Relaxed structures from a DFT study of P on Si's site next to a vacancy of Si in ZrSiO4 (I41/amd)

They can include metastable forms and reference structures, such as a clean host or a free molecule. Learned potentials proposed many of the starting structures, and made any amorphous part.

A periodic cell (O120PSi28Zr30, charge -3), relaxed in r2SCAN:
179
Lattice="-9.9343 3.3114 -8.9818 3.3114 9.9343 8.9818 9.9343 -3.3114 -8.9818" pbc="T T T"
O 0.01 1.232 -16.071
Si 0.004 0.013 -14.992
O 1.217 3.308 -14.551
O 1.24 0.011 -13.947
Zr 3.283 0 -13.456
Si -0.001 3.322 -13.48
O 3.318 2.098 -13.048
O -3.318 2.176 -12.967
O 0.016 2.12 -12.4
O 0.007 4.538 -12.403
P -3.316 3.332 -11.957
Si 3.323 3.311 -11.973
O 2.106 0.011 -11.566
O 4.54 -0.001 -11.531
O 2.08 6.621 -11.529
O -4.509 3.347 -10.998
O -2.124 3.345 -10.997
O 2.101 3.321 -10.9
O 4.532 3.3 -10.894
Si 3.3 0.004 -10.485
Zr -6.661 3.292 -10.492
Zr 0.03 3.297 -10.495
Si 3.321 6.62 -10.482
O 6.615 1.218 -10.057
O 0 5.401 -10.062
O 6.623 -1.222 -10.047
O 0.031 1.246 -10.047
O 3.308 1.221 -9.404
O -3.317 5.402 -9.401
O 3.317 5.401 -9.404
O 3.305 7.842 -9.411
O -3.312 1.339 -9.317
Si 0.012 0.006 -9.006
Si 6.617 0.005 -8.986
Zr 3.325 3.311 -8.975
Si 0.002 6.614 -8.981
Zr -3.314 3.183 -8.895
O -7.859 3.323 -8.561
O -5.436 3.329 -8.592
O -1.19 3.332 -8.589
O 1.239 3.324 -8.553
O 5.393 3.287 -8.528
O 1.236 0.008 -7.928
O 5.398 0.015 -7.915
O 7.832 0.009 -7.911
O -1.219 6.609 -7.918
O 1.227 6.604 -7.921
O 5.383 6.624 -7.926
Zr 3.293 -0.006 -7.491
Si -6.631 3.321 -7.495
Si 0.007 3.324 -7.493
Si 6.617 3.291 -7.461
Zr -3.308 6.601 -7.499
Zr 3.319 6.629 -7.486
O 3.311 2.09 -7.054
O 3.323 4.526 -7.055
O 3.324 8.721 -7.084
O -3.32 2.099 -6.978
O -3.322 4.55 -7.008
O 6.615 -2.052 -6.418
O 0.001 2.106 -6.418
O 6.617 2.082 -6.367
O -6.614 4.54 -6.423
O -0.003 4.537 -6.416
O 6.613 4.517 -6.393
O 0.001 8.673 -6.44
Zr 6.62 -0.042 -6.018
Si 3.315 3.309 -5.984
Zr -6.622 6.625 -5.99
Zr 6.661 6.635 -6.007
Zr 0.001 6.653 -5.982
Si -3.325 3.323 -5.949
O 2.088 0.008 -5.577
O 4.535 0.009 -5.555
O 8.697 0.003 -5.55
O -4.536 6.625 -5.565
O -2.096 6.615 -5.567
O 2.105 6.609 -5.571
O 4.542 6.618 -5.573
O -2.092 9.937 -4.987
O 2.089 9.947 -4.987
O -4.544 3.329 -4.878
O -2.096 3.329 -4.885
O 2.095 3.315 -4.917
O 4.534 3.298 -4.911
O 8.711 3.285 -4.883
Si 3.299 0.011 -4.5
Zr -0.007 3.316 -4.493
Zr 6.628 3.35 -4.47
Si -3.314 6.611 -4.494
Si 3.326 6.612 -4.499
O 0.01 1.228 -4.059
O 0.004 5.376 -4.055
O 6.608 5.401 -4.052
O -6.626 7.838 -4.062
O 0.002 7.782 -4.063
O 6.612 7.844 -4.063
Zr -0.002 9.887 -4.138
O 6.619 1.203 -3.971
O -3.314 1.214 -3.418
O 3.295 1.232 -3.427
O -3.32 5.391 -3.423
O 3.329 5.386 -3.433
O 9.929 5.409 -3.419
O -3.322 7.816 -3.42
O 3.328 7.818 -3.425
Si -0.01 0.005 -2.998
Zr -3.317 3.305 -2.988
Zr 3.305 3.317 -2.99
Zr 9.943 3.323 -2.989
Si 0.003 6.59 -2.967
Si 6.617 6.631 -2.991
Zr -3.193 9.927 -3.032
Zr 3.189 9.931 -3.032
O -1.219 3.307 -2.562
O 1.219 3.31 -2.568
O 5.406 3.309 -2.57
O 7.836 3.317 -2.563
O -5.42 9.931 -2.582
O -1.322 9.934 -2.649
O 1.319 9.932 -2.649
O 1.207 0.008 -1.919
O -1.233 6.579 -1.926
O 1.24 6.578 -1.93
O 5.405 6.619 -1.916
O 7.841 6.628 -1.924
Si 0 3.318 -1.49
Si 6.62 3.299 -1.484
Zr -3.288 6.637 -1.493
Zr 3.297 6.643 -1.493
Zr 9.928 6.623 -1.493
O 3.308 2.088 -1.08
O 3.322 4.525 -1.078
O 9.929 4.531 -1.064
O -3.349 8.695 -1.059
O 3.347 8.704 -1.065
O -3.348 11.173 -1.066
O -0.005 2.078 -0.441
O 0.004 4.51 -0.406
O 6.625 4.535 -0.436
O 6.624 8.719 -0.428
O -0.005 8.617 -0.333
Si 3.315 3.308 -0.007
Zr 6.625 6.62 0.001
Zr 13.224 6.626 0.006
Zr 0.002 6.748 0.042
Si -3.328 9.935 -0.023
O -2.115 6.594 0.446
O 2.115 6.61 0.43
O 4.542 6.614 0.433
O 8.716 6.632 0.439
O 11.141 6.632 0.44
O 2.099 3.303 1.067
O 4.529 3.314 1.068
O -2.142 9.937 1.074
O 2.138 9.941 1.074
Zr -0.002 9.924 1.174
Zr 0.003 3.338 1.475
Si 3.321 6.62 1.503
Si 9.927 6.623 1.546
O 6.607 5.396 1.894
O 6.604 7.842 1.9
O 0.004 5.377 1.976
O 0 7.84 2.005
O 3.307 5.397 2.572
O 3.317 7.838 2.574
O -3.31 12.038 2.559
Si 0.006 6.611 3.024
Si 6.615 6.614 2.972
Zr 3.267 9.935 2.98
O -1.263 9.931 3.456
O 1.255 9.94 3.454
O 5.383 6.614 4.023
O 1.224 6.604 4.103
Zr 3.338 6.627 4.51
Si -0.003 9.935 4.458
O 3.315 8.718 4.923
O 6.599 8.742 5.561
O 2.084 9.932 7.059
